Computed values

Formula & Symmetry & Method & Mean electron effective mass [electron masses] \\
\hline
RaAlO6I & P312 & LDA & 0.52 \\